Calculated properties

Within HSE06+D3(BJ), monoclinic CuAuF4 in C2/m (remark: doubtful: the cell and its end members may not have kept one structure) is found to have a mixing enthalpy with respect to Cmce AuF2 and Cmce CuF2 of -31.04 meV per atom.